First-principles data

r2SCAN-D4//ωB97X-D3(BJ) predicts that the gas-phase ion-pair formation e⁻ + Cu(Me-amd)2 → Cu(Me-amd)⁺ + Me-amd⁻ + e⁻ (Me-amd: N,N'-dimethylacetamidinato) (remark: not checked against measurements) has a 0 K thermochemical threshold energy of 8.15 eV.